Simulation summary

Compound & Space group & System & Theory & Formation energy [eV] \\
\hline
SrCu2GeS4 & I-42m & neutral Cu vacancy, Cu-rich & r2SCAN & -0.12 \\
orthorhombic KCuO & Cmcm & neutral O-site vacancy (VO), under oxygen-rich conditions & r2SCAN & 4.12 \\
La3Pd4Ge4 & Immm & neutral Pd vacancy, Pd-rich & r2SCAN & 1.68 \\
monoclinic Rb2Pb2Se3 & C2/c & neutral Se-site vacancy (VSe), under selenium-rich conditions & r²SCAN+rVV10 & 2.59 \\
wolframite-type NiMoO4 & P2/c & neutral O vacancy, O-rich & r2SCAN & 4.21 \\
rhombohedral CdAlSbS & R3m & neutral S-site vacancy (VS), under sulfur-rich conditions & r²SCAN+rVV10 & 3.49 \\
CuGa3As2Se2 & P-4m2 & neutral Se vacancy, Se-rich & r2SCAN & 3.10 \\
ilmenite-type ZnTiO3 & R-3 & neutral O-site vacancy (VO), under oxygen-rich conditions & HSE06 & 5.19 \\
rock-salt ScN & Fm-3m & neutral N-site vacancy (VN), under nitrogen-rich conditions & r2SCAN & 3.27 \\
monoclinic MgNiGe2O6 & C2/c & neutral O-site vacancy (VO), under oxygen-rich conditions & r²SCAN+U & 3.74 \\
tetragonal Bi3O2Se3 & I4/mmm & neutral Bi-site vacancy (VBi), under bismuth-rich conditions & r²SCAN+rVV10 & 1.87 \\
monoclinic Y5GaSe5 & C2/m & neutral Y-site vacancy (VY), under yttrium-rich conditions & r2SCAN & 4.31 \\
tetrataenite (FeNi) & - & neutral Ni-site vacancy (VNi), under nickel-rich conditions & r2SCAN & 2.04 \\
rhombohedral Zr5Ga2C3 & R-3m & neutral Ga-site vacancy (VGa), under gallium-rich conditions & r2SCAN & 2.43 \\
Ni10SnGeO8(BO3)4 & P21/m & neutral O vacancy, O-rich & r²SCAN+U & 4.46 \\
hexagonal LaMg3Ag2 & P6/mmm & neutral Mg-site vacancy (VMg), under magnesium-rich conditions & r2SCAN & 1.15 \\
Ta3MoN2 & P4mm & neutral N vacancy, N-rich & r2SCAN & 2.88 \\
rock-salt YN & - & neutral N-site vacancy (VN), under nitrogen-rich conditions & r2SCAN & 2.89 \\
orthorhombic YRhO3 & Pnma & neutral O-site vacancy (VO), under oxygen-rich conditions & HSE06 & 3.84 \\
orthorhombic ZnGeN2 & Pna2_1 & neutral Zn-site vacancy (VZn), under zinc-rich conditions & r2SCAN & 5.42 \\
orthorhombic AgSbTe & Pnma & neutral Ag-site vacancy (VAg), under silver-rich conditions & r²SCAN+rVV10 & 0.09 \\
orthorhombic SrPtIn2 & Cmcm & neutral In-site vacancy (VIn), under indium-rich conditions & r2SCAN & 1.57 \\
hexagonal InAlO3 & P6_3/mmc & neutral O-site vacancy (VO), under oxygen-rich conditions & HSE06 & 4.77 \\
monoclinic BiScO4 & P2/c & neutral Bi-site vacancy (VBi), under bismuth-rich conditions & r2SCAN & 8.32 \\
tetragonal CaPbSe2 & P4/mmm & neutral Pb-site vacancy (VPb), under lead-rich conditions & r²SCAN+rVV10 & 1.87 \\
orthorhombic BiSbSe3 & Pnma & neutral Sb vacancy, Sb-rich & r²SCAN+rVV10 & 2.34 \\
AgCuZnSiTe4 & I-4 & neutral Ag vacancy, Ag-rich & r²SCAN+rVV10 & 0.26 \\
orthorhombic Pb3ZrTi2O9 & Pmm2 & neutral O-site vacancy (VO), under oxygen-rich conditions & r2SCAN & 5.01 \\
MnRhAl2 & I4/mmm & neutral Mn vacancy, Mn-rich & r2SCAN & 0.12 \\
orthorhombic Ti2CuN & Cmcm & neutral N-site vacancy (VN), under nitrogen-rich conditions & r2SCAN & 4.42 \\
tetragonal Ag3SbSe4 & I-42m & neutral Ag-site vacancy (VAg), under silver-rich conditions & r²SCAN+rVV10 & 0.58 \\
monoclinic Ni2Co3O8 & C2/m & neutral O-site vacancy (VO), under oxygen-rich conditions & r2SCAN & 2.44 \\